At the r2SCAN+D3(BJ) level, the monoclinic Ca₂Pd₂Ga(010) surface in C2/c, no. 15 (thickness t = 11.3 Å) shows a D(E) averaged from about 0.2 eV below to about 0.2 eV above EF of 0.462 states/eV per atom.

At the DFT (r2SCAN) level, the point defect V(C)⁰ in cubic Ti₂C (24-atom simulation cell, Ti-rich chemical potentials) shows a defect formation energy of 1.0 eV.